Formula	Symmetry	Functional	Enthalpy of formation [eV/atom]
Nb2AlC MAX phase	P63/mmc	r2SCAN+rVV10	-0.6